Calculated properties

InGaZnO4 (amorphous, low density, 5.53 g/cm³), O atom (bonded to 2 In, 1 Ga and 1 Zn; 3.26 Å from the defect) at interstitial H (charge -1; as a hydroxyl; nearest metals Ga at 2.4 Å, In at 2.8 Å, In at 2.8 Å, Ga at 2.9 Å and Zn at 2.9 Å) by HSE06 on r2SCAN geometries (remark: such values missed their lab check; a learned potential made the glass; it may ionize in a larger cell; metals trap two of the electrons, and in HSE06 such forms are almost never as stable as charge +1; includes a lasting rearrangement of the glass) → ¹⁷O C_Q -2.11 MHz
gas-phase dissociation GeH3(vinyl) → GeH2(vinyl) + H by ωB97M-V//ωB97X-D3(BJ) (remark: not checked against measurements) → dissociation energy at 0 K 3.49 eV
dried amorphous SiO2, with strained, exposed Si and 1.4 free OH per nm², reaction GeCl4 → GeCl3* + Cl* (opening one of the surface's Si-O bonds), 1.45 nm² cell by ωB97M-V//r2SCAN+rVV10 (remark: r2SCAN+rVV10 missed its lab check on barriers; one patch of a glass that a learned potential made; the slab has a lower form) → ΔE‡ (from the adsorbed state) 0.58 eV, apparent barrier (transition state vs. separated reactants) -0.05 eV
bare Cu(111), inhibitor layer of trimethylamine (bound by NMe3 → C3H8N* + ½ H2), 1.48 nm² cell by r2SCAN+rVV10 (remark: this method missed its lab check on layers' densities and losses; the full layer is unfavourable at 200 °C and 100 Pa; this layer may not form) → saturation packing density, limited by available sites or by a loss of over 0.5 eV in energy gain relative to the first molecule 2.7 molecules per nm²
W(CO)3⁻ + C6H6 channel of dissociative attachment to W(C6H6)(CO)3 in the gas phase by r2SCAN-D4//ωB97X-D3(BJ) (remark: not checked against measurements) → thermochemical onset at 0 K 1.33 eV
wz-AlN:B,Gd with 12.5% B and 12.5% Gd as percentages of all cation sites, stress-free, one quasi-random Al36B6Gd6N48 cell, single domain by HSE06 hybrid DFT (remark: the same calculation in r2SCAN+rVV10 missed its lab check) → piezoelectric strain constant d33 9.0 pm/V, piezoelectric strain constant d31 -4.0 pm/V, piezoelectric strain constant d15 -5.2 pm/V, d33,f with in-plane substrate clamping, along c 5.57 pm/V
amorphous-phase HfO2, θ(F) = 6.7 nm⁻², reaction Hf* + 4 F* + 3 HBr(g) → Hf vacancy + HfFBr3(g) + 3 HF(g) at a top Hf atom (originally bonded to 5 F and 1 O), 1.19 nm² cell by ωB97M-V//r2SCAN+rVV10 (remark: r2SCAN+rVV10 missed its lab check on which materials etch; one patch of a glass that a learned potential made; the surface is metastable, as it has a lower form) → overall reaction energy per atom removed 5.06 eV
amorphous 3:2:1 indium-gallium-zinc oxide, O atom (bonded to 2 In and 1 Zn at 1.90 to 2.08 Å), defect-free, quenched sample 1 by r2SCAN meta-GGA (remark: such values missed their lab check; a learned potential made the glass) → ¹⁷O C_Q 4.59 MHz, EFG asymmetry parameter η 0.67
W substituting for Cu at the Σ5 (310)[001] symmetric tilt grain boundary in θ-CuAl2, one solute atom per 0.91 nm² by r2SCAN meta-GGA (remark: not checked against measurements) → effect of solute on work of separation, per solute atom, Rice-Wang (positive = cohesion-enhancing, negative = embrittling), ground-state solute site on either fracture surface 0.15 eV, segregation-induced change in ideal work of fracture per unit area, solute at its most stable site on either fracture surface 0.03 J/m², segregation energy at the free surface for the solute in its preferred site on either fracture surface, zero at a substitutional site in bulk CuAl2 (negative = segregates) -0.14 eV
CaF2 (calcium difluoride) (space group Fm-3m), fluorite-type structure, in shear on (111) along [11-2], other stresses relaxed by r2SCAN meta-GGA (remark: past the first instability in r2SCAN) → shear-induced dilatation at 28% shear strain 5.6 %
TiN (titanium(III) nitride) (space group Fm-3m), freestanding (110) thin film (t = 2.99 nm), 20 atomic layers by PBEsol on rescaled r2SCAN geometries (remark: not checked against measurements) → energy ΔE above the bulk crystalline phase (T = 0 K) 0.117 eV/atom, surface excess energy based on nominal area at 0 K 2.99 J/m²
the reaction CHNH2* → CNH2* + H* on Mo(321) by rev-vdW-DF2 (remark: this method missed its lab check) → barrier height from the adsorbed reactant to the transition state 0.36 eV